Calculated properties

Task: estimate the r²SCAN result for rock-salt zirconium nitride (-1.5% biaxial strain in the (111) plane).
Answer: a-axis lattice constant 4.561 angstrom, ρ_calc 7.369 g cm⁻³, average nearest-neighbour interatomic distance 2.281 angstrom, smallest first-neighbour distance of nitrogen 2.281 angstrom, longest center-to-vertex distance in the N coordination polyhedron 2.281 angstrom and (111) out-of-plane strain 1.350 %
When unstrained ZrN (Fm-3m) is measured, the density is 7.4 g/cm³. When unstrained ZrN (NaCl type, Fm-3m) is measured, a = 4.56 Å.

Q: What does PBEsol give for Ag2CdSiS2Se2 [Fmm2] (remark: doubtful)?
A: The orientationally averaged electronic relative permittivity ε_r,∞ is 8.018, the average lattice thermal conductivity at 300 K is 0.690 W/(m K), the average κ_L at 300 K (isotopically pure) is 0.696 W/(m K) and the directionally averaged long-wavelength refractive index is 2.832.

Q: What does r²SCAN give for VAu4 [I4/mmm] (-3% biaxial strain in the (001) plane) (remark: doubtful)?
A: The ΔE vs. the undeformed cell is 12.24 meV atom⁻¹.

Q: What does PET-MAD-S 1.6 (machine-learned potential) give for skutterudite iridium triantimonide (-1.6% biaxial strain in the (111) plane)?
A: The ΔE vs. the undeformed cell is 7.107 meV atom⁻¹ and the ⟨σ_∥⟩ (tension positive) is -2.862 GPa.